Simulation summary

At the DFT (r2SCAN) level, a C_Si-Na_i pair in α-quartz SiO2 (charge state +1) shows a Si Bader charge (one atom, 3.8 Å from the defect center) of 3.25 e and a Si Bader charge (one atom, 4.2 Å from the defect center) of 3.26 e.
At the r²SCAN on r²SCAN+rVV10 geometries level, a surface Si atom (bonded to 3 Si, and to Cl of the adsorbate; 0.6 Å below the adsorbate-free surface's top heavy atom; one of 2 alike) beside intact adsorbed HfCl4 on bare Si(100), with buckled dimers (p(2×2)) (coverage 0.85 per nm²) (remark: at best metastable, as a reacted form is lower) shows a ground-state QTAIM charge of Si of -0.01 e and a Q_Bader of Si (final state, incl. core-hole charge) of -0.76 e.